A Tc atom occupying a Ti lattice site (Tc_Ti) in tetragonal SrTiO3 (charge -1, spin 1, about C2h symmetry) was studied in HSE (remark: some of the distortion may be the host's own), where its total oxygen spin population equals 0.47 electrons, its total strontium spin population equals 0.00 electrons, its total technetium spin population equals 1.72 electrons and its total titanium spin population equals -0.18 electrons. Within r²SCAN on HSE06 geometries, a Tc atom occupying a Sn lattice site (Tc_Sn) in cassiterite (SnO2) (charge +1, spin 1, about C2h symmetry) is found to have a total oxygen spin population of 0.35 electrons, a total tin spin population of 0.07 electrons and a total technetium spin population of 1.58 electrons. Within HSE, a Tc atom occupying a Zr lattice site (Tc_Zr) in m-ZrO2 (charge -3, spin 1, about C1 symmetry) (remark: this charge is never the stable one; the ground state is unsure) is found to have a total oxygen spin population of 0.28 electrons, a total technetium spin population of 1.87 electrons and a total zirconium spin population of -0.15 electrons. An yttrium–oxygen divacancy (Va_Y–Va_O) in bixbyite Y2O3 (charge 0, spin 1/2, on the Y site with 6 O at a mean 2.28 Å, about C1 symmetry) was studied in PBEsol on HSE06 geometries (remark: this charge is never the stable one), where its total oxygen spin population equals 1.02 electrons and its total yttrium spin population equals -0.02 electrons. A Ta atom occupying a Ti lattice site (Ta_Ti) in rutile TiO2 (space group P4_2/mnm, No. 136) (charge 0, spin 1/2, about C2v symmetry) was studied in DD-PBE0 on HSE06 geometries (remark: the defect's images may have set the spin's place), where its total oxygen spin population equals 0.03 electrons, its total tantalum spin population equals 0.00 electrons and its total titanium spin population equals 0.97 electrons. The Sn-S pair (Sn_Si–S_O) in alpha-quartz SiO2 (space group P3_221, No. 154) (charge +1, spin 1/2, about C1 symmetry) was studied in PBEsol on HSE06 geometries, where its total oxygen spin population equals 0.28 electrons, its total sulfur spin population equals 0.72 electrons, its total silicon spin population equals 0.00 electrons and its total tin spin population equals 0.00 electrons.